PET-MAD-S 1.6 (machine-learned potential) run on CuGe2P3 in Imm2 finished: E_f = -0.13 eV/atom